Calculated properties

tetragonal ordered Sn0.25Si0.25Ge0.5 (space group No. 115)
functional: MACE-MPA-0 (machine-learned potential)
ΔE_mix vs. F-43m SiGe and F-43m SnGe: 54.11 meV/atom

cubic ordered Sn0.125Si0.375Ge0.5 (space group No. 215)
functional: LDA
ΔE_mix vs. F-43m SiGe and F-43m SnGe: 32.65 meV/atom